{"compound": "SnHfPb2O6", "space_group": "P4/mmm", "method": "DFT (PBE)", "mean atomic volume [Å³ per atom]": 14.2}